Simulation summary

DFT-HSE06 gives hexagonal carbon (space group P6/mmm) a calculated gap between filled and empty levels of 0.000 eV.
DFT-r2SCAN gives a neutral H interstitial in MgBiO3 (space group R-3) (70-atom cell) a largest shift of a host atom of 0.655 Å.
DFT-PBEsol gives orthorhombic BaAgCuS2 (space group Cmme) a bulk modulus of 61 GPa.
MACE-MPA-0 (machine-learned potential) gives triclinic HfNbTa2C4 (space group P-1) a volume of 12 Å³/atom.
DFT-HSE06 gives a film with its surfaces parallel to the (10-10) planes of ScAuSn (thickness t ≈ 8 Å (ordered-cell indices), Pd substitution at the outermost Au sites) a work function of 4.6 eV.
DFT-r2SCAN gives a neutral lead-on-selenium antisite (Pb_{Se}) (site 2 of 2) in tetragonal Pb4Se3Te (space group I4/mmm) (supercell size: 40 atoms) a mean outward shift of the defect site's first shell of neighbours of 0.072 Å and a largest shift of a host atom of 0.111 Å.
r²SCAN+SOC predicts that a (100)-oriented surface of monoclinic PdAuSn6Sb2 (space group C2) (film 11.6 angstroms in thickness) (remark: doubtful: it includes the strain energy of another functional's geometry) has a surface energy of 0.3 J/m2.
DFT-PBEsol predicts that the (001) surface of PtAg8 (space group I4/mmm) (6.0 Å film) has a work function of 4.6 eV.
PET-OMat-S (machine-learned potential) gives aluminum replacing tin (Al_{Sn}) (site 4 of 6) in monoclinic Sn2GeSi (space group Pm) (site fraction 1/12) a substitution energy of 0.1 eV.
DFT-r2SCAN gives magnesium replacing germanium (Mg_{Ge}) in tetragonal germanium diselenide (space group I-42d) (site fraction 1/16) a substitution energy of 0.4 eV.
DFT-r2SCAN gives chlorine replacing tellurium (Cl_{Te}) (site 2 of 2) in triclinic Y6As2PTe3 (space group P-1) (site fraction 1/9) a density of states within about 0.4 eV of the Fermi level of 0.352 states/eV per atom.
TM predicts that a neutral S vacancy (site 1 of 7) in W3VS7Se (space group Pm) (24-atom cell) has a density of states within about 0.4 eV of the Fermi level of 0.259 states/eV per atom, a spin polarisation near the Fermi level of -9.84 %, a net spin moment of the cell of 1.242 μB and a largest spin moment on one atom of 0.655 μB.
DFT-HSE06 predicts that a film with its surfaces parallel to the (110) planes of Ta3MnRu2 (approximately 9 Å thick) (remark: doubtful) has a density of states within about 0.2 eV of the Fermi level of 0.543 states/eV per atom.
DFT-r2SCAN gives Sc3Zn2In (space group P4/mmm) a lattice constant a of 3.334 Å, a lattice constant c of 10.65 Å, a density of 5.339 g/cm³, a mean distance to the nearest neighbour of 2.912 Å and a shortest distance between two atoms of 2.851 Å.
DFT-PBEsol predicts that a (100)-oriented surface of monoclinic Au9Sn (space group C2/m) (film 18.6 angstroms in thickness) has a mean distance to the nearest neighbour of 2.803 Å, a distance between the film's outermost nuclei of 17.53 Å and a shortest distance between two atoms of 2.709 Å.
DFT-r2SCAN predicts that the neutral oxygen interstitial (O_{i}) in rhombohedral Ga7PAs6 (space group R3m) (supercell size: 42 atoms) has a largest shift of a host atom of 0.475 Å.
optPBE-vdW gives zinc replacing copper (Zn_{Cu}) in orthorhombic Ca3Pt3Cu (space group Cmcm) (site fraction 1/6) (remark: doubtful: it includes the strain energy of another functional's geometry) a substitution energy of -0.6 eV.
r²SCAN+rVV10 predicts that a neutral S vacancy (site 4 of 4) in Pt4S4Se3Te (space group P3m1) (36-atom cell) has a mean outward shift of the defect site's first shell of neighbours of 0.002 Å and a largest shift of a host atom of 0.098 Å.
DFT-PBEsol gives monoclinic Ca3Ni2Ga4 (space group C2/m) (remark: without LO-TO splitting) a top optical phonon of 248 cm-1.
DFT (LDA) gives the (010) surface of VTaO4 (space group P21/c) (7.0 Å film) a surface energy of 1.6 J/m2.
DFT-HSE06 gives orthorhombic YScGa (space group Pnma) a calculated band gap of 0.0 eV.
HISS+SOC gives a (001) film of RhPt2Bi4 (about 12 Å thick (on the ordered crystal's own axes)) a work function of 4.3 eV.
PET-OMat-S (machine-learned potential) gives monoclinic CoNiB2 (space group C2/m) a shear modulus (Hill average) of 122.9 GPa, a Young's modulus (Hill average) of 320.7 GPa, a Poisson's ratio (Hill average) of 0.305, a longitudinal speed of sound in a polycrystal of 7.740 km/s, a transverse speed of sound in a polycrystal of 4.101 km/s and an elastic Debye temperature of 684.8 K.
DFT-PBEsol predicts that a neutral indium-on-antimony antisite (In_{Sb}) (next to 4 In) in orthorhombic InGaPSb (space group Pmm2) (32-atom supercell, elemental reference states) has a defect formation energy of 0.8 eV.